Q: What does DFT-HSE06 give for the (10-11) surface of Mg<sub>2</sub>Ga in P6<sub>3</sub>/mmc (t<sub>film</sub> = 10.6 Å) (remark: doubtful: it includes the strain energy of another functional's geometry)?
A: The surface energy σ is 0.59 J/m^2.

Q: What does DFT-r2SCAN give for the (010) surface of Nb5Ni in Cmmm (13.2 Å film)?
A: The surface energy σ is 2.48 J/m^2.

Task: estimate the DFT-PBEsol result for the (010) surface of AgCu<sub>6</sub> in Immm (t<sub>film</sub> = 5.2 Å).
Answer: surface energy σ 1.70 J/m^2

Task: estimate the r2SCAN+SOC result for the (010) surface of Sc<sub>4</sub>SbBi<sub>3</sub> in P2/c (t<sub>film</sub> = 8.3 Å).
Answer: surface energy σ 0.95 J/m^2

Task: estimate the DFT-PBEsol result for the (001) surface of NpAs in Fm-3m (t<sub>film</sub> = 11.4 Å).
Answer: surface energy σ 1.05 J/m^2

Q: What does MS-B86bl give for the (100) surface of CdC4N2H4Cl2 in C2/m (17.3 Å film) (remark: doubtful: it includes the strain energy of another functional's geometry)?
A: The surface energy σ is -0.02 J/m^2.

Q: What does HISS give for the (010) surface of Mg<sub>2</sub>RhNiSb<sub>2</sub> in Ibam (t<sub>film</sub> = 18.6 Å) (remark: doubtful: it includes the strain energy of another functional's geometry)?
A: The surface energy σ is 0.67 J/m^2.

Task: estimate the DFT (LDA) result for the (010) surface of BeHgS<sub>2</sub> in Pmn2<sub>1</sub> (t<sub>film</sub> = 7.6 Å) (remark: doubtful: it includes the strain energy of another functional's geometry).
Answer: surface energy σ 0.54 J/m^2

Task: estimate the PET-OMat-S (machine-learned potential) result for a (100)-oriented surface of BaCoO8Te2 in C2/m, monoclinic (8.4 Å slab).
Answer: surface energy σ 0.58 J/m^2

Q: What does vdW-DF-C09 give for the (101) surface of Nb2Rh in I4/mcm (6.0 Å film) (remark: doubtful: it includes the strain energy of another functional's geometry)?
A: The surface energy σ is 2.84 J/m^2.

Q: What does MACE-MPA-0 (machine-learned potential) give for the (10-11) surface of YCr6Ge6 in P6/mmm (7.7 Å film)?
A: The surface energy σ is 1.46 J/m^2.

Q: What does DFT-r2SCAN give for the (010) surface of Y2IrNi in P21/m (8.1 Å film)?
A: The surface energy σ is 1.51 J/m^2.

Q: What does DFT-r2SCAN give for the (111) surface of Cs<sub>2</sub>NpBr<sub>6</sub> in Fm-3m (t<sub>film</sub> = 12.7 Å) (remark: doubtful: it includes the strain energy of another functional's geometry)?
A: The surface energy σ is -0.06 J/m^2.

Q: What does r2SCAN+D3(BJ)-ATM give for the (010) surface of NbCuSn in Pnma (t<sub>film</sub> = 5.8 Å)?
A: The surface energy σ is 1.87 J/m^2.

Q: What does vdW-DF2 give for the (100) surface of Cr<sub>2</sub>MnZnF<sub>8</sub> in C2/m (t<sub>film</sub> = 10.2 Å) (remark: not the ground state; doubtful: it includes the strain energy of another functional's geometry)?
A: The surface energy σ is 0.56 J/m^2.

Q: What does HISS give for the (100) surface of BaPt2Ga2 in P4/nmm (4.4 Å film) (remark: doubtful: it includes the strain energy of another functional's geometry)?
A: The surface energy σ is 0.74 J/m^2.